Computed values

When a surface Zn atom (bonded to 3 O, and to Cl of the adsorbate; 1.3 Å below the adsorbate-free surface's top heavy atom) beside intact adsorbed MoO2Cl2 on (0001)-oriented wurtzite-phase ZnO, surface-hydroxylated to 5.6 bridging OH groups/nm² (adsorbed at an areal density of 0.92/nm²) is calculated with HSE06 ΔSCF on r2SCAN+rVV10 geometries (remark: its lab check passed, but had no case like this; the slab has an unscreened polarization field; partly dissociated, with a bond stretched by over 18%; the slab's own field lowers the top's lines by roughly 0.2 eV against the substrate's; its calibration, in a metal, may not carry over; a bond of the surface opens), the Zn 2p3/2 core ionization energy (relative to the vacuum level of the surface with no adsorbate, calibrated using one experimental peak) is 1024.48 eV.

When a surface Zn atom (bonded to 3 O, and to N of the adsorbate; 1.6 Å below the adsorbate-free surface's top heavy atom) beside intact adsorbed NH3 on bare amorphous InGaZnO₄ substrate (adsorbed at an areal density of 0.86/nm²) is calculated with HSE06 ΔSCF on r2SCAN+rVV10 geometries (remark: its lab check passed, but had no case like this; one small patch, and a learned potential made the glass; its calibration, in a metal, may not carry over), the Zn 2p3/2 core ionization energy (relative to the vacuum level of the surface with no adsorbate, calibrated using one experimental peak) is 1027.66 eV.

We ran PBEsol ΔSCF on r2SCAN+rVV10 geometries on a Zn atom (in CH3Zn; bonded to C, and to 3 Ru of the surface) of reacted ZnMe2 (split into CH3Zn (on Ru) and CH3 (on Ru)) on pristine ruthenium (0001) substrate (adsorbed at an areal density of 0.99/nm²) (remark: its lab check passed, but had no case like this; its calibration, in a metal, may not carry over; other products may be lower) and found that its Zn 2p3/2 XPS peak position on a Fermi-referenced binding-energy scale calibrated with one measured line is 1020.86 eV.

When a Zn atom (bonded to 2 Cl, and to 2 O of the surface) of intact adsorbed ZnCl2 on α-cristobalite SiO2(101) with 4.9 single silanols per nm² (coverage 0.61 per nm²) is calculated with HSE06 ΔSCF on r2SCAN+rVV10 geometries (remark: its lab check passed, but had no case like this; its calibration, in a metal, may not carry over), the Zn 2p3/2 core ionization energy (relative to the vacuum level of the surface with no adsorbate, calibrated using one experimental peak) is 1028.41 eV.

When a Zn atom (in C2H5Zn; bonded to C, and to 2 Ru of the surface) of reacted ZnEt2 (split into C2H5Zn (on Ru) and C2H5 (on Ru)) on bare RuAl (110) substrate (adsorbed at an areal density of 1.00/nm²) is calculated with PBEsol ΔSCF on r2SCAN+rVV10 geometries (remark: its lab check passed, but had no case like this; its calibration, in a metal, may not carry over; other products may be lower), the Zn 2p3/2 XPS peak position on a Fermi-referenced binding-energy scale calibrated with one measured line is 1020.87 eV.